DFT results

Task: estimate the r2SCAN meta-GGA result for a Si dangling bond (backed by two O and one Si) near the interface of SiO2 on Si0.75Ge0.25(110) strained to Si (1.4 Å into the amorphous SiO2 from interface 1, total charge 0, reaction: Si-F + H2O → Si-OH + HF) (remark: one path at one site in one model; an end point may not be fully relaxed; not checked against measurements).
Answer: energy of the final state relative to the neutral passivated site alone and H2O in the gas 0.14 eV